TiWAlSn3 (space group Cc) / GGA-PBEsol / mean interatomic distance between tin and its 15 nearest neighbouring atoms: 3.255 angstrom / mean interatomic distance between aluminum and its 15 nearest neighbouring atoms: 3.251 angstrom